DFT results

Crystal & Case & Method & Remark & Result \\
\hline
low-density amorphous InGaZnO$_4$ (5.24 g/cm³) & O atom (neighbours Zn at 1.84 Å (which has 4 O), In at 2.09 Å (5 O), In at 2.14 Å (5 O); 2.79 Å from the defect) at an O vacancy (charge +2; the missing O was bonded to 1 Ga and 3 Zn; nearest metals Zn at 1.8 Å, Ga at 2.0 Å, Zn at 2.8 Å, Zn at 2.8 Å and In at 3.5 Å) & r2SCAN with half a core hole & such values missed their lab check; a learned potential made the glass; includes a lasting rearrangement of the glass & oxygen K-edge absorption threshold shift ΔE relative to the same atom in the absence of the defect -0.43 eV; O K-edge absorption centroid shift relative to the same atom without the defect 0.00 eV \\
amorphous SiO$_2$ with 4.1 OH/nm² & reaction Ru(PhEt)(Et-chd) → Ru(PhEt)* + Et-chd (Ru(PhEt)(Et-chd) = (1-ethyl-1,4-cyclohexadiene)(ethylbenzene)ruthenium) at a full inhibitor layer of (dimethylamino)trimethylsilane (bound by SiMe3(NMe2) + H* → SiC3H9* + C2H7N; 2.8 per nm²), 1.45 nm² cell & optB88-vdW//r2SCAN+rVV10 & not checked against measurements; a higher saddle may lie on the way; crowded by its periodic images; from a constrained structure, not a true saddle; one patch of a glass that a learned potential made; the constraint may raise the top; the slab has a lower form; the top is only rough & E$_a$ from the adsorbed state 4.07 eV \\